- FeO₆V₂ [C2/m, monoclinic], temp. 300 K: r²SCAN+U frequency below which heat is carried (50%) 96 cm-1, frequency below which heat is carried (90%) 497 cm-1
- NaBrO₂·3H₂O [P-1, triclinic], free carriers (electrons): HSE06 + spin-orbit coupling Seebeck coefficient at 900 K (doping 1e+18 per cm³) -746 μV/K, Seebeck coefficient at 900 K (doping 1e+19 per cm³) -547 μV/K, Seebeck coefficient at 900 K (doping 1e+20 per cm³) -349 μV/K, Seebeck coefficient at 900 K (doping 1e+21 per cm³) -157 μV/K
- BCuS₂ [P2₁, monoclinic]: r2SCAN mean phonon frequency (Cu) 127 cm-1, mean phonon frequency (B) 581 cm-1, mean phonon frequency (S) 300 cm-1
- Bi(HSeO3)(SeO3) [Cmc21]: r2SCAN refractive indices for light polarised (along a) 1.964, refractive indices for light polarised (along b) 1.782, refractive indices for light polarised (along c) 1.714
- P₄S₁₂U [I4₁/a, tetragonal]: r²SCAN+rVV10 energy above hull 0.0 meV/atom, cohesive energy 3.90 eV/atom, density 3.02 g/cm³, formation energy with spin-orbit coupling -0.535 eV/atom
- LaN₄NbSr₂ [Pmn2₁, orthorhombic]: r2SCAN largest shear thickness coupling k2 36.6 %, largest clamped film e31f 2.28 C/m², largest harvesting figure 27.1 GPa
- LaAlO3 [Cmcm]: r2SCAN highest phonon frequency 909 cm-1, mean phonon frequency 384 cm-1, Debye temperature of the mean phonon frequency 737 K, widest phonon gap 45 cm-1, zero point energy 71.4 meV/atom, isochoric specific heat at 298 K 0.431 J/(g K)
- MnO₄Ru [I4₁md, tetragonal]: r²SCAN+U formation energy -1.56 eV per atom